compound	space group	case	functional	remark	result
OH adsorbed on Mo(110) with an Br precoverage of 5.3 nm⁻²	-	simulation cell of 1.12 nm² in the surface plane	rev-vdW-DF2	-	q$_{Bader}$(ads) -0.62 e; change in surface work function after adsorption -0.26 eV; highest harmonic vibrational frequency of the adsorbate 3607 cm⁻¹
SiO$_{2}$ (amorphous, surface OH: 4.1 nm⁻²)	-	band of the bend of OH bonded to Si (mixed with the Si-O stretch of OH bonded to Si; the 3rd highest in wavenumber of 4 such; 2 modes per cell), lateral cell size 1.5 nm²	r²SCAN+rVV10	such values missed their lab check in r2SCAN+rVV10; one small patch, and a learned potential made the glass	intensity-weighted mean harmonic frequency 991 cm⁻¹
near-interface oxygen vacancy at SiO$_{2}$/4H-SiC(11-20)	-	4.0 Å deep in the a-SiO$_{2}$ layer measured from interface 2, bonded to 2 Si	HSE06	one site in one model	total spin magnetisation in charge state 0 0.00 μB; minimum Si–Si distance across the vacancy (q = 0) 2.46 Å
amorphous Si$_{3}$N$_{4}$ with NH$_{2}$ and NH surface densities of 4.3 and 4.3 nm⁻², respectively	-	surface N atom (bonded to 3 Si, and to O of the adsorbate; 1.5 Å below the adsorbate-free surface's top heavy atom) beside intact adsorbed O3, at a coverage of 0.86/nm²	r²SCAN ΔSCF on r²SCAN+rVV10 geometries	its lab check passed, but had no case like this; one small patch, and a learned potential made the glass; the surface is metastable, as it has a lower form; at best metastable, as a reacted form is lower	N 1s binding energy (referenced to the vacuum level of the adsorbate-free surface, calibrated to one measured line) 404.00 eV; N 1s binding energy shift relative to the substrate peak 2.98 eV; initial-state contribution to the substrate-referenced nitrogen 1s binding-energy shift 3.13 eV; final-state contribution to the N 1s core-level shift relative to the substrate peak -0.15 eV
gas-phase silylation WH2Cp2 + SiH4 → WH(SiH3)Cp2 + H2	-	-	PW6B95-D3(BJ)//ωB97X-D3(BJ)	not checked against measurements	heat of reaction ΔH at 298 K -26.9 kJ/mol
wurtzite GaN with Mg on 8.33% of the cation sites and Hf on 8.33% of the cation sites	-	(0001) film at +2% biaxial strain, one quasi-random Ga40Mg4Hf4N48 cell	r²SCAN+rVV10	not checked against measurements	static relative permittivity ε$_{r}$ normal to c at constant strain 10.47; static dielectric tensor component ε$_{33}$ at fixed strain 12.52
amorphous Zr2Al2O7	-	reaction Al-O + H2O → Al-OH + H-O of one molecule with one Al-O bond, at one 1.81 Å bond picked as typical, with the attacked Al bonded to 5 O, and the leaving O to 1 Al and 2 Zr at angles of 112° and 133° to the bond	transition-state theory on r²SCAN+rVV10	not checked against measurements; a learned potential made the glass; other bonds change too; the search is unsure in glasses with a metal; rough, as the saddle's unstable mode wasn't resolved; the attacked bond doesn't fully break; a higher saddle may lie on the way; no tunnelling or back reaction	log₁₀ of the pseudo-first-order rate constant per bond in s⁻¹, in equilibrium with gas at 1 bar and 400 °C -4.2; log₁₀ of the pseudo-first-order rate constant per bond in s⁻¹, in equilibrium with gas at 1 bar and 900 °C -0.5
amorphous Ga-Zn-O with Ga:Zn = 2:1	-	O atom (bonded to 2 Ga and 1 Zn at 1.82 to 1.96 Å), pristine, quenched model 2	r²SCAN	such values missed their lab check; a learned potential made the glass	oxygen-17 quadrupolar coupling C_Q 5.12 MHz; quadrupolar asymmetry 0.87
Ge_Zn-H complex near the a-Al$_{2}$O$_{3}$/a-InGaZn$_{4}$O$_{7}$ interface	-	distance from interface 1 into the amorphous InGaZn$_{4}$O$_{7}$: 2.3 Å	HSE06	one site in one model; includes a wider rearrangement of the stack; not checked against measurements	hydrogen binding energy (positive when bound, relative to the free atom) for a charge-conserving reaction at q = +2 1.12 eV; H binding energy with E$_{F}$ at the conduction band edge of a-InGaZn$_{4}$O$_{7}$ (free-atom reference, positive = bound) 2.24 eV
4H-SiC	-	B-B pair (B$_\text{Si}$–B$_\text{Si}$), 4H polytype, charge -1, spin 1/2, on the hexagonal site of Si and the hexagonal site of Si, about C1 symmetry, nucleus: C with 4 Si at 1.88 to 1.89 Å, 2.96 Å from the atom with the most spin	HSE06	-	¹³C hyperfine A-tensor eigenvalue closest to zero 10.1 MHz; A(¹³C) principal value (second largest in magnitude) 10.4 MHz; principal ¹³C hyperfine coupling constant of largest magnitude 21.9 MHz; core polarisation term of the ¹³C isotropic HFCC -3.92 MHz
β-Ga$_{2}$O$_{3}$	C2/m	As-for-O substitution (As$_\text{O}$), O site surrounded by 3 Ga atoms averaging 1.91 Å away, m$_{tot}$(q = +3) = 0 μB, m$_{tot}$(q = +2) = 1 μB, q = +3 not in its ground-state configuration	HISS	it has rearranged away from the named sites; one charge is never the lowest (negative U); the host also self-traps holes; such values missed their lab check	spectral width of the emission at T = 0 K (h⁺ capture, initial q = +2) 0.43 eV
clean Ge(001)-(2×1) surface	-	reaction Al (second layer) + Ge (top layer) → Al (top layer) + Ge (second layer) (direct exchange between the top two layers; the two bonded atoms swap places directly, with no adatom or vacancy to help), 2.56 nm² slab cell	transition-state theory on HSE06-D3(BJ)//r²SCAN+rVV10	not checked against measurements; its electronic state is in doubt	log10 k (k in s⁻¹) at 300 °C 0.8; log10 k (k in s⁻¹) at 400 °C 2.7; log10 k (k in s⁻¹) at 500 °C 4.1